First-principles data

β-Si$_3$N$_4$(0001) surface terminated with 6.0 NH$_2$ and 6.0 NH per nm², band of the bend of NH bonded to Mo and Si (mixed with the Mo-N stretch of N bonded to C and Mo; one mode per cell) at the reacting site after the step N-H* + Mo(NtBu)2(NMe2)2 → N-Mo(NtBu)2(NMe2)* + HNMe2, supercell cross-section 1.5 nm² by r2SCAN+rVV10 (remark: the product may have lower forms) -> contribution of the assigned motion to the band 59 %
α-cristobalite SiO$_2$(101) slab bearing 4.9 single silanols (≡Si-OH) per square nanometer of surface, band of the Zr-O stretch of OH bonded to Zr (mixed with the bend of OH bonded to Zr; 2 modes per cell) at the reacting site before the step Zr-O-H* + HfCl4 → Zr-O-HfCl3* + HCl (earlier: ZrCl4 binds at O-H and loses Cl as HCl, then H2O replaces the grafted group's Cl with OH, releasing HCl (three times)), supercell cross-section 1.6 nm² by r2SCAN+rVV10 (remark: less sure, as it couples to atoms that were held) -> contribution of the assigned motion to the band 60 %
amorphous InGaZnO$_4$ surface with 6.9 OH groups per nm², band of the Hf-O stretch of OH bonded to Hf and In (mixed with the In-O stretch of OH bonded to Hf and In; one mode per cell) at the reacting site after the step O-HfCl3* + H2O → O-HfCl2(OH)* + HCl (earlier: HfCl4 binds at O-H and loses Cl as HCl), supercell cross-section 1.2 nm² by r2SCAN+rVV10 (remark: one small patch, and a learned potential made the glass; other bonds also changed, which the equation doesn't show; the product may have lower forms; less sure, as it couples to atoms that were held) -> contribution of the assigned motion to the band 50 %